- SiCN2H5BrCl2 (space group Pmm2), at 1 GPa: rev-vdW-DF2 average volume per atom 14 Å³/atom